DFT results

amorphous HfO2 with 6.7 OH/nm², reaction O-H* + HfCp(OMe)3 → O-Hf(C5H5)(OMe)2* + MeOH (HfCp(OMe)3 = (cyclopentadienyl)trimethoxohafnium) at a full inhibitor layer of (dimethylamino)trimethylsilane (bound by SiMe3(NMe2) + H* → SiC3H9* + C2H7N; 2.5 per nm²), surface cell area 1.19 nm², p = 10 Pa | transition-state theory on HSE06-D3(BJ)//r2SCAN+rVV10 (remark: not checked against measurements; one patch of a glass that a learned potential made; with estimated vibrations) | log10 of the net rate per site in s⁻¹, ignoring competing reactions (150 °C) -9.5 | log10 of the net rate per site in s⁻¹, ignoring competing reactions (250 °C) -9.1 | log10 of the net rate per site in s⁻¹, ignoring competing reactions (350 °C) -8.8